Σ13(431)[-111] symmetric tilt GB in fcc Ag by r2SCAN meta-GGA (remark: not checked against measurements) -> Griffith work of fracture to the crystal's plain, relaxed surfaces 1.63 J m-2, ideal work of cleavage of the bulk crystal on the GB planes 2.17 J m-2